Simulation summary

| Formula | Space group | System | Theory | Remark | Mean defect scattering rate of 0.5 THz phonons [ns⁻¹] | Mean defect scattering rate of 1 THz phonons [ns⁻¹] | Mean defect scattering rate of 1.5 THz phonons [ns⁻¹] | Mean defect scattering rate of 2 THz phonons [ns⁻¹] | Mean defect scattering rate of 3 THz phonons [ns⁻¹] | Mean defect scattering rate of 4 THz phonons [ns⁻¹] |
|---|---|---|---|---|---|---|---|---|---|---|
| GaInZnO4 | R3m | point defect Au_In, ordered structure, neutral charge state, defect concentration 1×10²⁰ cm⁻³ | r2SCAN + T-matrix and Boltzmann transport | this method missed its lab check; the real, disordered material conducts heat much less well | 0.028 | 0.43 | 2.6 | 5.5 | 44 | 59 |